Simulation summary

## YSc2Zn (space group Immm), (011) surface, ending in half a plane of Y over Sc
r2SCAN results
surface relaxation Δz of the outer Y atoms (relative to the slab center, outward positive): -0.20 Å

## chromium tungsten fluoride (CrWF6) (space group R-3, #148), (11-20) face, top layer F, then F and F
r²SCAN+U results
surface relaxation Δz of the outer F atoms (relative to the slab center, outward positive): -0.18 Å

## intermetallic Mg2Au3Al(130) (space group Cmmm, #65), top layer a half-occupied layer of Mg2Al, then Au
r2SCAN results
surface relaxation Δz of the outer Mg atoms (relative to the slab center, outward positive): -0.16 Å
surface relaxation Δz of the outer Al atoms (relative to the slab center, outward positive): -0.45 Å

## CaZnSi (space group P63/mmc), (10-10) surface, ending in half a plane of Ca over ZnSi
r2SCAN results
surface relaxation Δz of the outer Ca atoms (relative to the slab center, outward positive): -0.01 Å